With r²SCAN+U, we obtain for BaHo2NiO5 (No. 71) a main component Vzz of the EFG tensor at Ba of -11.2 ×10²¹ V/m², a quadrupole asymmetry parameter for barium of 0.72, a magnitude of the Ba quadrupole coupling constant of 64.1 MHz, a frequency of the uppermost Ba NQR line of 34.7 MHz, a main component Vzz of the EFG tensor at Ni of -13.4 ×10²¹ V/m² and a quadrupole asymmetry parameter for nickel of 0.04.
Calculations on TlCeIn2Cl6 (No. 146) with r²SCAN+U yield a main component Vzz of the EFG tensor at Tl of 6.35 ×10²¹ V/m² and a quadrupole asymmetry parameter for thallium of 0.00.
With r²SCAN+rVV10, we obtain for RbTlGeSe3 (No. 12) an average atomic basin volume of rubidium from Bader analysis of 28.8 Å^3, an average atomic basin volume of thallium from Bader analysis of 32.2 Å^3, an average atomic basin volume of germanium from Bader analysis of 15.6 Å^3 and an average atomic basin volume of selenium from Bader analysis of 36.9 Å^3.
With DFT (r2SCAN), we obtain for C14 Laves phase ZrRe2 an interband part of Im ε(ω) at a photon energy of 3 eV of 21 and an interband part of Im ε(ω) at a photon energy of 5 eV of 12.
With DFT (r2SCAN), we obtain for Y2ScMg (Imm2) a plasma frequency ωp of 2.40 eV, a Fermi-surface rms average of vF of 2.46 ×10⁵ m/s, a resistivity–mean free path product (ρλ) of 22.0 ×10⁻¹⁶ Ω m², a minimum plasma energy ħω_p of 2.26 eV, a highest plasma frequency ωp in any direction of 2.57 eV and a ρλ along the most favorable axis of 20.2 ×10⁻¹⁶ Ω m².
With r²SCAN+U, we obtain for Sr2Mn(PO4)(P2O7) (No. 14) an elastic stiffness C44 of 32.4 GPa, an elastic stiffness C55 of 39.0 GPa, an elastic stiffness C66 of 38.6 GPa, an elastic stiffness C15 of 1.4 GPa, an elastic stiffness C25 of 7.0 GPa and an elastic stiffness C35 of 15.4 GPa.
With DFT (r2SCAN), we obtain for SrRhAs2 (Imm2) an average volume per atom of 22 Å³/atom.
With DFT (r2SCAN), we obtain for Sc3Co2Ag (No. 123) a formation energy from the elements of -0.3 eV/atom.
Calculations on MgCdTe2 (No. 8) with hybrid DFT (HSE06) yield a computed E_gap of 2.4 eV.
With DFT (r2SCAN), we obtain for AgInF4 (No. 65) an energy offset between the first and second valence bands of 0.21 eV.
With DFT (r2SCAN), we obtain for YScZr2Sb2 (No. 107) an interband part of Im ε(ω) at a photon energy of 0.5 eV of 50, an interband part of Im ε(ω) at a photon energy of 0.75 eV of 42, an interband part of Im ε(ω) at a photon energy of 1 eV of 20, an interband part of Im ε(ω) at a photon energy of 1.25 eV of 17, an interband part of Im ε(ω) at a photon energy of 1.5 eV of 17 and an interband part of Im ε(ω) at a photon energy of 2 eV of 13.
With DFT (r2SCAN), we obtain for NaCa2EuF8 (I4/mmm) an E_hull of 0.0 meV/atom, an E_coh of 5.17 eV/atom and a mass per unit volume of 4.16 g cm⁻³.
Calculations on Sc8CN3S4 (No. 166) with DFT (r2SCAN) yield a bare intraband plasma frequency ħω_p of 4.21 eV, an unscreened plasma energy (minimum over polarisation directions) of 3.33 eV, a lowest plasmon frequency of 19.64 eV, a solar absorptivity of the opaque material of 61 %, a luminous transmittance T_lum for a 10 nm thin film of 66 % and a spectral extent of optical hyperbolicity of 0.34 eV.
Calculations on La2MnPt7P3 (No. 119) with DFT (r2SCAN) yield a 5d-projected local density of states at the Fermi level per eV per lanthanum atom of 0.37, a 4f-projected local density of states at the Fermi level per eV per lanthanum atom of 0.044, a 3d-projected local density of states at the Fermi level per eV per manganese atom of 0.069, a 5d-projected local density of states at the Fermi level per eV per platinum atom of 0.38 and a 3p-projected local density of states at the Fermi level per eV per phosphorus atom of 0.28.
Calculations on MoNi2Pd5 (No. 55) with DFT (r2SCAN) yield an interband part of Im ε(ω) at a photon energy of 3 eV of 15 and an interband part of Im ε(ω) at a photon energy of 5 eV of 5.5.
With r²SCAN+rVV10, we obtain for K3Ce3SnSe8 (R-3m) an average volume per atom of 32 Å³/atom.